First-principles data

* (010)-oriented monoclinic Sr2CeOsO6 surface (space group P21/c, no. 14), on: cation: DFT-r2SCAN (remark: with the H2O split) E_ads(H2O) on a metal or metalloid ion -1.80 eV, adsorption energy difference (CO minus H2O) at a metal or metalloid cation site -1.15 eV
* monoclinic Zr3PS4 (space group C2/m, no. 12): DFT-r2SCAN bulk elastic modulus 56 GPa